DFT results

Formula  Case  Functional  Remark  Binding energy Eb of the carbon 1s level with respect to the vacuum level of the surface without adsorbates (calibrated to one measured line) [eV]
α-cristobalite SiO₂(101) slab with single (Q3) silanols at a coverage of 4.9 nm⁻²  C atom (in C4H10GaO3; bonded to 2 H, C and Ga) of the adsorbed product of the step O-GaEt2* + O3 → O-GaEt(OOOEt)* (earlier: GaEt3 binds at O-H and loses Et as C2H6), θ = 0.61 nm⁻²  PBEsol ΔSCF on r2SCAN+rVV10 geometries  its lab check passed, but had no case like this; the product may have lower forms  289.92